{"formula": "a free-standing (101) film of 5 cation layers cut from tetragonal (P42/nmc) Hf0.5Zr0.5O2", "case": "indexed on a 3.6 × 3.6 × 5.2 Å cell, Hf and Zr in alternate planes, with 2 × (O replaced by 2 F) on each face per 45 Å² cell", "xc": "r2SCAN+rVV10", "remark": "not checked against measurements; the bare film is only metastable", "reaction energy relative to the bare film per O replaced by 2 F, consuming HF and releasing H2O (negative if favorable) [eV]": -2.281, "ionization energy shift with respect to the bare film (referenced to the bulk band edge, average of both faces) [eV]": 1.53}